Computed values

Within PBE0-D3(BJ) on r2SCAN+rVV10 geometries, the reaction Si-O + H2 → Si-H + H-O of one molecule with one Si-O bond in glassy SiO₂ (averaged over 3 representative bonds) (remark: barely checked against measurements; a learned potential made the glass; probably about 0.2 eV too low, to judge by coupled cluster on molecules) is found to have a transition-state energy relative to the gas-phase molecule and pristine glass of 2.61 eV and an activation barrier ΔE‡ referenced to the molecule's most stable precursor state at the bond of 2.73 eV.
Within ωB97M-V//r2SCAN+rVV10, the reaction O-[C3H9Si]* + Mo(MeCp)(CO)2(NO) → O-Mo(CO)2(NO)* + [C3H9Si]MeCp (Mo(MeCp)(CO)2(NO) = dicarbonyl(methylcyclopentadienyl)(nitrosyl)molybdenum) at a full inhibitor layer of (dimethylamino)trimethylsilane (bound by SiMe3(NMe2) + H* → SiC3H9* + C2H7N; 2.7 per nm²), less one molecule per cell, on amorphous Al₂O₃ surface with an OH density of 7.2 nm⁻² (cell footprint 1.11 nm²) (remark: not checked against measurements; one patch of a glass that a learned potential made; the slab has a lower form) is found to have an ETS − E(separated reactants) of 2.47 eV, a transition-state energy relative to the adsorbed state of 3.54 eV, a reaction energy from the separated reactants to the adsorbed products of 1.50 eV and an energy of the separated products relative to the separated reactants of 2.18 eV.
The reaction N-H* + Ru(EtCp)(dmpd) → N-Ru(EtCp)* + Hdmpd (Ru(EtCp)(dmpd) = (2,4-dimethylpentadienyl)(ethylcyclopentadienyl)ruthenium) at a full inhibitor layer of acetic acid (bound by AcOH + NH2* → C2H3O2* + NH3; 4.3 per nm²) on a-Si₃N₄ with an areal density of 4.3 per nm² for NH₂ and 4.3 per nm² for NH (cell footprint 1.16 nm²) was studied in ωB97M-V//r2SCAN+rVV10 (remark: not checked against measurements; from a constrained structure, not a true saddle; its edge-sharing tetrahedra may be unusually reactive; one patch of a glass that a learned potential made; the slab has a lower form), where its ETS − E(separated reactants) equals 1.81 eV, its transition-state energy relative to the adsorbed state equals 2.92 eV and its TS energy on the inhibited surface relative to that on the uninhibited surface, each at its best site equals 1.33 eV.
Within r2SCAN+rVV10, the reaction Ru(acac)2(CO)2 → C12H13O6Ru* + H* (by C-H scission; Ru(acac)2(CO)2 = bis(acetylacetonato)dicarbonylruthenium) on bare Ru(0001) surface (cell footprint 1.57 nm²) (remark: this method missed its lab check on barriers) is found to have an ETS − E(separated reactants) of -3.55 eV.
The reaction HfCl4 → HfCl3* + Cl* at a full inhibitor layer of butyl(dimethylamino)dimethylsilane (bound by SiMe2(nBu)(NMe2) → SiC8H20N* + ½ H2; 2.0 per nm²) on bare W(110) surface (cell footprint 1.48 nm²) was studied in rev-vdW-DF2//r2SCAN+rVV10 (remark: not checked against measurements; from a constrained structure, not a true saddle; the inhibitors move aside, over an unknown barrier; the top may be a constrained point on the way into the layer), where its ETS − E(separated reactants) equals -0.51 eV and its TS energy on the inhibited surface relative to that on the uninhibited surface, each at its best site equals 2.11 eV.